ωB97X-D3(BJ) run on reactant complex of the gas-phase oxidative addition Rh(EtCp)(CO) + CH3CH2I → Rh(C2H5)(EtCp)I(CO), singlet state finished: C-I distance (bond that the reaction breaks) = 2.14 Å, C-I Mayer bond order (bond that the reaction breaks) = 0.98, Rh-C distance (bond that the reaction forms) = 3.70 Å, Rh-C Mayer bond order (bond that the reaction forms) = 0.02, Rh-I distance (bond that the reaction forms) = 2.57 Å, Rh-I Mayer bond order (bond that the reaction forms) = 0.64